Computed values

At the r2SCAN meta-GGA level, hexagonal NbSn$_{2}$Ti (P6$_{3}$/mmc, hexagonal) (remark: the magnetic order is undecided) shows a magnetic moment of 0.0 μB/atom. According to HSE06 hybrid DFT, orthorhombic B$_{2}$Ni$_{5}$O$_{10}$Zr (Pmc2$_{1}$, orthorhombic) (remark: the magnetic order is undecided) has a magnetic moment of 0.1 μB/atom. According to r2SCAN meta-GGA, orthorhombic AlIrMn$_{2}$ (Pnma, orthorhombic) has a magnetic moment of 0.0 μB/atom. At the r2SCAN+U+rVV10 level, triclinic NiO$_{5}$PSb (P$\bar{1}$, triclinic) shows a magnetic moment of 0.0 μB/atom. At the r2SCAN+U+rVV10 level, orthorhombic VI$_{2}$ (vanadium(II) iodide) (Pnnm, orthorhombic) shows a magnetic moment of 1.0 μB/atom. At the r2SCAN meta-GGA level, In5AlO4 (C2/m) shows a magnetic moment of 0.0 μB/atom. At the r2SCAN meta-GGA level, orthorhombic BaFeTe$_{3}$ (Cmcm, orthorhombic) shows a magnetic moment of 0.0 μB/atom. At the r2SCAN+rVV10 level, LaYSiS5 (P212121) shows a magnetic moment of 0.0 μB/atom. At the r2SCAN+rVV10 level, trigonal CoMnSe$_{3}$ (P$\bar{3}$, trigonal) shows a magnetic moment of 0.8 μB/atom. At the r2SCAN meta-GGA level, cubic CoGa$_{2}$Mn$_{3}$Ti$_{2}$ (Pn$\bar{3}$m, cubic) shows a magnetic moment of 0.8 μB/atom. At the r2SCAN+U level, hexagonal BaCo$_{2}$O$_{5}$Ru (P6$_{3}$mc, hexagonal) shows a magnetic moment of 0.0 μB/atom. According to r2SCAN meta-GGA, rock salt calcium monosulfide has a magnetic moment of 0.0 μB/atom.